1. CdAgCu [Cmcm]: r²SCAN (remark: doubtful: it includes the strain energy of another functional's geometry) formation energy referenced to the P63/mmc phases of Cu2Cd and Ag2Cd 33.05 meV atom⁻¹